Calculated properties

At the DFT-r2SCAN level, Cd₃Hg₃S₂Se₄ (space group P1, triclinic) shows an E_f of -0.49 eV/atom. According to PET-MAD-S 1.6+D3(BJ) (machine-learned potential), W₄S₄Te₃Se (space group Cm, monoclinic) has an E_f of -0.56 eV/atom. According to BEEF-vdW, MgPdAuZn₅ (space group C2/m, monoclinic) (remark: doubtful: it includes the strain energy of another functional's geometry) has an E_f of -0.22 eV/atom. At the DFT-PBEsol level, TiVO₄ (space group I4₁md, tetragonal) shows an E_f of -2.79 eV/atom. At the DFT-PBEsol level, ordered Mg₀.₅Hg₀.₅O (space group C2/c, monoclinic) shows an E_f of -1.54 eV/atom. At the r2SCAN+rVV10 level, NiIn₂ (space group Fddd, orthorhombic) shows an E_f of -0.17 eV/atom. According to DFT-HSE06, ScZr₂Fe (space group Pnma, orthorhombic) has an E_f of 0.26 eV/atom. At the rVV10 level, NbFeSe₂ (space group P2₁/c, monoclinic) shows an E_f of -0.50 eV/atom. At the DFT-PBEsol level, ordered ZrSe₀.₅S₀.₅ (space group Pc, monoclinic) shows an E_f of -1.62 eV/atom. According to PET-OMAD-S (machine-learned potential), CuAgGeS3 (space group P1) has an E_f of -0.29 eV/atom. At the DFT-HSE06 level, LuAuSi (space group P-6m2) (remark: doubtful: it includes the strain energy of another functional's geometry) shows an E_f of -0.82 eV/atom. According to r2SCAN+D3(BJ)-ATM, La₃Pt₂Ge₄ (space group C2/m, monoclinic) (remark: doubtful: it includes the strain energy of another functional's geometry) has an E_f of -1.12 eV/atom.